Simulation summary

the gamma-TeO$_2$(011) surface was studied in band alignment (HSE06, as a correction to r2SCAN) (remark: about 0.6 eV less on a face of like energy), where its valence-band discontinuity ΔE$_v$ seen by holes from cubic SiC (HSE06 hybrid functional) equals 0.32 eV and its HSE06 barrier height min(Φ$_e$, Φ$_h$) from SiC (cubic) for the most stable surface orientation equals 0.32 eV.
Within band alignment (HSE06, as a correction to r2SCAN), the Sr$_2$MgTeO$_6$(110) surface (#12) (remark: about 2.2 eV more on a face of like energy) is found to have a valence-band discontinuity ΔE$_v$ seen by holes from cubic SiC (HSE06 hybrid functional) of -1.12 eV and a HSE06 barrier height min(Φ$_e$, Φ$_h$) from SiC (cubic) for the most stable surface orientation of -1.12 eV.
Within band alignment (HSE06, as a correction to r2SCAN), the Ba$_2$CaTeO$_6$(100) surface (#225) (remark: from the mean of two faces 0.9 eV apart; about 1.5 eV less on a face of like energy) is found to have a valence-band discontinuity ΔE$_v$ seen by holes from cubic SiC (HSE06 hybrid functional) of -0.71 eV and a HSE06 barrier height min(Φ$_e$, Φ$_h$) from SiC (cubic) for the most stable surface orientation of -0.71 eV.